crystal & symmetry & case & method & remark & segregation energy per Be atom from the bulk to the relaxed fracture surface (negative for an embrittler) [eV] & relative change in relaxed cleavage energy compared with the pristine crystal [%] & Griffith work of fracture after relaxation (both fracture surfaces together) [J/m2] \\
\hline
Si (elemental silicon) & Fd-3m, cubic & cleavage along a (111) plane doped with Be at Si sites, 1.95 Be per nm² or 1 per 4 primitive cells of the plane, neutral cell, cut between atomic planes 2.36 Å apart & HSE06 on r²SCAN geometries & not checked against measurements; may depend on the slab's thickness; less certain, as the guest may lift the face's reconstruction & -2.23 & -22.7 & 2.36 \\